GGA-PBEsol predicts that Ti2Nb4Ni5Ru [I4mm] (remark: doubtful: the cell and its end members may not have kept one structure) has an alloy formation enthalpy from the P4/mmm parent compounds TiNb2Ru3 and TiNb2Ni3 of -0.999 meV/atom.
r²SCAN predicts that RuNi2Nb2Ti [I4/mmm, tetragonal] (remark: doubtful: the cell and its end members may not have kept one structure) has an alloy formation enthalpy from the P4/mmm parent compounds TiNb2Ru3 and TiNb2Ni3 of -13.02 meV/atom.